{"formula": "Al2GaInP2SbAs", "sg": "Cm", "case": "ε_biax = -1% in the (010) plane", "xc": "GFN1-xTB (tight binding)", "cell volume per atom [Å³ per atom]": 22.6}